the (10-11) ScVO3 surface (space group #148) (8.5 Å thick film) was studied in DFT (r2SCAN), where its E_vac − E_VBM equals 3.44 eV.

Ge replacing Al in HgGaAlTe4 (space group #82) (sublattice concentration 1/5) was studied in TASK, where its net μ_spin per cell equals 0.993 Bohr magnetons and its maximum spin magnetic moment on a single atom equals 0.136 Bohr magnetons.